Formula, Space group, System, Method, Work function [eV]
Nb5In intermetallic, P4/mmm, "(1 1 0) face, 4.8 Å thick layer", r2SCAN meta-GGA, 4.5